Task: estimate the SevenNet-l3i5 (machine-learned potential) result for C2 S1 Sb1 Zr4 in P-6m2, no. 187.
Answer: shear modulus (Hill average) 59.46 GPa, Young's modulus (Hill average) 157.2 GPa, elastic constant C11 222.1 GPa, elastic constant C12 98.68 GPa, elastic constant C13 113.8 GPa and elastic constant C33 227.0 GPa

Q: What does GGA-PBEsol give for GaAlBSb3 in Cm?
A: The shear modulus (Hill average) is 39.17 GPa, the Young's modulus (Hill average) is 97.75 GPa, the Poisson's ratio (Hill average) is 0.248, the Vickers hardness (empirical estimate) is 5.915 GPa, the longitudinal speed of sound in a polycrystal is 4.713 km/s and the transverse speed of sound in a polycrystal is 2.729 km/s.

Q: What does SevenNet-0 (machine-learned potential) give for Cr3 Sn1 in Pm-3n, no. 223 (lattice fixed to that of Cr3Al)?
A: The shear modulus (Hill average) is 61.05 GPa, the Young's modulus (Hill average) is 174.8 GPa, the elastic constant C11 is 573.8 GPa, the elastic constant C12 is 353.0 GPa, the elastic constant C44 is 40.14 GPa and the Poisson's ratio (Hill average) is 0.432.

Task: estimate the SevenNet-0 (machine-learned potential) result for Au5 Sb1 Sn1 in P4/mmm, no. 123.
Answer: shear modulus (Hill average) 4.51 GPa, Young's modulus (Hill average) 13.31 GPa, elastic constant C11 100.3 GPa, elastic constant C12 78.35 GPa, elastic constant C13 80.06 GPa and elastic constant C33 99.49 GPa

Task: estimate the PET-OMat-S (machine-learned potential) result for Al3 Cr4 Ta1 in P4/mmm, no. 123.
Answer: shear modulus (Hill average) 78.37 GPa, Young's modulus (Hill average) 197.7 GPa, elastic constant C11 221.0 GPa, elastic constant C12 121.0 GPa, elastic constant C13 86.33 GPa and elastic constant C33 214.7 GPa

Task: estimate the PET-MAD-S 1.6 (machine-learned potential) result for Ga2 Ir1 in Fm-3m, no. 225.
Answer: shear modulus (Hill average) 24.52 GPa, Young's modulus (Hill average) 69.51 GPa, elastic constant C11 173.9 GPa, elastic constant C12 123.5 GPa, elastic constant C44 24.08 GPa and Poisson's ratio (Hill average) 0.417

Q: What does PET-OMat-S (machine-learned potential) give for Ag3 In2 in P-3m1, no. 164?
A: The shear modulus (Hill average) is 14.66 GPa, the Young's modulus (Hill average) is 40.93 GPa, the energy relative to the Fddd structure is -26.76 meV/atom, the Poisson's ratio (Hill average) is 0.396, the longitudinal speed of sound in a polycrystal is 3.185 km/s and the transverse speed of sound in a polycrystal is 1.320 km/s.

Task: estimate the GGA-PBEsol result for Bi1 Fe1 O6 Sr1 Ti1 in R3, no. 146 (remark: not the ground state).
Answer: shear modulus (Hill average) 54.21 GPa, Young's modulus (Hill average) 141.8 GPa, elastic constant C11 245.2 GPa, elastic constant C12 116.4 GPa, elastic constant C13 59.52 GPa and elastic constant C33 177.4 GPa

Q: What does DFT-LDA give for CdAl2Te4 in P-42m (on the lattice of ZnAl2Te4)?
A: The shear modulus (Hill average) is 19.65 GPa, the Young's modulus (Hill average) is 52.03 GPa, the elastic constant C11 is 68.11 GPa, the elastic constant C12 is 48.11 GPa and the elastic constant C13 is 37.89 GPa.

Task: estimate the PET-OMat-S (machine-learned potential) result for Pb5STe4 in R-3m.
Answer: shear modulus (Hill average) 19.12 GPa, Young's modulus (Hill average) 49.39 GPa, elastic constant C11 64.13 GPa, elastic constant C12 23.96 GPa, elastic constant C13 31.77 GPa and elastic constant C33 52.41 GPa

Task: estimate the SevenNet-l3i5 (machine-learned potential) result for La1 Pt1 Ru1 Si2 in P4/nmm, no. 129.
Answer: shear modulus (Hill average) 43.87 GPa, Young's modulus (Hill average) 119.6 GPa, elastic constant C11 212.2 GPa, elastic constant C12 122.8 GPa, elastic constant C13 112.3 GPa and elastic constant C33 192.7 GPa

Q: What does rVV10 give for C5H4Cl2OS2 in C2/c (on the lattice of C5H4Br2OS2)?
A: The shear modulus (Hill average) is 6.14 GPa, the Young's modulus (Hill average) is 15.23 GPa and the Poisson's ratio (Hill average) is 0.240.